formula & space group & system & method & remark & result \\
\hline
AgAlSiS4 & I-4 & +1% biaxial strain in the (001) plane & MACE-MPA-0 (machine-learned potential) & - & elastic strain energy 0.545 meV/atom; average in-plane stress (σ$_{xx}$ + σ$_{yy}$)/2 (tensile > 0) 0.388 GPa \\
MgZn2O3 & I-4m2 & -2.25% biaxial strain in the (110) plane & r2SCAN & - & elastic strain energy 4.361 meV/atom; average in-plane stress (σ$_{xx}$ + σ$_{yy}$)/2 (tensile > 0) -2.668 GPa \\
Cs$_{2}$TiF$_{4}$Cl$_{2}$ & C2/m, #12 & biaxially strained by -1.6% in the (001) plane & PBEsol & - & elastic strain energy 1.063 meV/atom; average in-plane stress (σ$_{xx}$ + σ$_{yy}$)/2 (tensile > 0) -0.402 GPa \\
Pb$_{5}$Se$_{4}$Te & C2/m, #12 & -0.75% [001] uniaxial strain & r2SCAN & - & elastic strain energy 0.244 meV/atom; uniaxial stress (+ tensile, − compressive) -0.340 GPa \\
trigonal ordered Rb$_{0.5}$K$_{2.5}$P & P3m1, no. 156 & +1.5% (0001) biaxial strain, out-of-plane dimension fixed & LDA & - & elastic strain energy 1.950 meV/atom; average in-plane stress (σ$_{xx}$ + σ$_{yy}$)/2 (tensile > 0) 0.653 GPa \\
RbPtO$_{6}$I & P312, #149 & biaxially strained by -0.8% in the (11$\bar{2}$0) plane & vdW-DF & - & elastic strain energy 0.511 meV/atom; average in-plane stress (σ$_{xx}$ + σ$_{yy}$)/2 (tensile > 0) -0.593 GPa \\
Cr$_{2}$Co & Fd$\bar{3}$m, #227 & biaxially strained by -1% in the (111) plane & mBEEF & - & elastic strain energy 3.000 meV/atom; average in-plane stress (σ$_{xx}$ + σ$_{yy}$)/2 (tensile > 0) -4.315 GPa \\
orthorhombic tridymite (silicon dioxide) & C222$_{1}$, #20 & biaxially strained by -1% in the (100) plane & non-SCC DFTB (tight binding) & - & elastic strain energy 0.824 meV/atom; average in-plane stress (σ$_{xx}$ + σ$_{yy}$)/2 (tensile > 0) -0.966 GPa \\
BeZn$_{4}$Se$_{3}$Te$_{2}$ & Imm2, #44 & -0.5% [010] uniaxial strain & r2SCAN & - & elastic strain energy 0.156 meV/atom; uniaxial stress (+ tensile, − compressive) -0.422 GPa \\
Hf$_{4}$TiS$_{6}$Se$_{4}$ & P3m1, #156 & +1% [1$\bar{1}$00] uniaxial strain & rVV10 & - & elastic strain energy 0.794 meV/atom; uniaxial stress (+ tensile, − compressive) 1.183 GPa \\
GaAlSSe$_{2}$ & Cc, #9 & biaxially strained by -3% in the (001) plane & LDA & - & elastic strain energy 14.23 meV/atom; average in-plane stress (σ$_{xx}$ + σ$_{yy}$)/2 (tensile > 0) -3.550 GPa \\
Bi$_{2}$ScAlO$_{6}$ & R3, #146 & biaxially strained by +0.75% in the (0001) plane & LDA & - & elastic strain energy 1.307 meV/atom; average in-plane stress (σ$_{xx}$ + σ$_{yy}$)/2 (tensile > 0) 2.642 GPa \\
cubic antiperovskite Ca$_{3}$GeO & Pm$\bar{3}$m, #221 & +1.5% [001] uniaxial strain & PET-OMat-S (machine-learned potential) & - & elastic strain energy 1.566 meV/atom; uniaxial stress (+ tensile, − compressive) 1.576 GPa \\
GaAl$_{3}$N$_{4}$ & P$\bar{4}$3m, #215 & under biaxial strain of +1.5% in the (111) plane, other dimensions fixed & r2SCAN-L & - & elastic strain energy 7.132 meV/atom; average in-plane stress (σ$_{xx}$ + σ$_{yy}$)/2 (tensile > 0) 7.419 GPa \\
MgAlIn$_{2}$ & I$\bar{4}$m2, #119 & biaxially strained by -3% in the (001) plane & LAK & doubtful & elastic strain energy 7.867 meV/atom \\
monoclinic gallium sesquisulfide & Cc, #9 & biaxially strained by +1.2% in the (001) plane & PBEsol & - & elastic strain energy 1.244 meV/atom; average in-plane stress (σ$_{xx}$ + σ$_{yy}$)/2 (tensile > 0) 0.743 GPa \\